1. orthorhombic ordered Sn$_{0.5}$Ge$_{0.25}$Si$_{0.25}$O$_2$ [Cmmm]: LDA volume 10.1 Å³ per atom
2. GaPS2Se2 [C2]: TM volume 23.6 Å³ per atom